Calculated properties

compound & space group & system & theory & remark & result \\
\hline
monoclinic Ni$_{2}$Mo$_{2}$W & C2/m, No. 12 & -2% uniaxial strain along [100] & DFT (PBE) & - & DOS within ~0.2 eV of E$_{F}$ 0.626 states/eV per atom; strain energy 5.902 meV/atom; uniaxial stress (tension positive) -6.980 GPa \\
ScAl3O6 & R3 & -0.5% biaxial strain in the (0001) plane & DFT-LDA & doubtful & harmonic mean of the directional hole effective masses 2.646 m₀ \\